## near-interface V_O–H complex for Hf0.5Zr0.5O2/SiO2 on Si(001), 0.1 Å into the amorphous Hf0.5Zr0.5O2 from interface 2, the first interface of SiO2 with Hf0.5Zr0.5O2
HSE06 results
remark: one site in one model; the defect moves or rebonds away from this site; includes a wider rearrangement of the stack; a lower structure may be missing; not checked against measurements
E_bind(H) referenced to H interstitial 4.8 Å deep in a-Hf0.5Zr0.5O2, EF = EC of Si, positive for binding: -0.56 eV